Calculated properties

GePb2SiC3Sn (P1) by DFT (PBEsol) → formation energy 0.84 eV per atom
Al<sub>3</sub>CoLa<sub>3</sub>Si<sub>2</sub> (P-62m) by LAK → formation energy -0.53 eV per atom
CaNi2Ga (R-3m) by rSCAN → formation energy -0.38 eV per atom
CMo<sub>2</sub>Si (P6<sub>3</sub>/mmc) by DFT (r2SCAN) → formation energy -0.13 eV per atom
Ba<sub>3</sub>CaSe<sub>4</sub> (P4/mmm) by DFT (PBEsol) → formation energy -2.01 eV per atom
CN<sub>4</sub>Si<sub>3</sub> (Pm) by DFT (r2SCAN) → formation energy -0.47 eV per atom
Al<sub>3</sub>Co<sub>2</sub>Ir (Cmmm) by DFT (PBEsol) → formation energy -0.71 eV per atom
CdMgP<sub>4</sub>Sn<sub>2</sub> (I-4) by DFT-LDA → formation energy -0.20 eV per atom